With PET-MAD-S 1.6 (machine-learned potential), we obtain for PtN2 [Pa-3] an E_form of 0.3 eV/atom.